Computed values

r2SCAN gives Mn at the Ir(111)/TaN(0001) coincidence interface with Ta-terminated WC-type TaN (most stable site, one solute atom per 1.02 nm², matched at 16:13 surface cells, rotated by 13.9°, TaN strained by 2.7% and 2.7%) (remark: an idealized interface, with no sites tried inside the TaN) a solute-to-nearest-Ir distance for the Mn solute of 2.66 Å, a net atomic charge of the Mn solute (Bader) of 1.01 e, an on-site moment of the Mn solute by Hirshfeld population analysis of 3.58 μB and a V_Voronoi of the Mn solute of 14.5 Å3.